At the r²SCAN level, Ni4MgAs2 (space group P4_2/mnm) shows an elastic shear modulus of 43 GPa and a Young modulus of 119 GPa.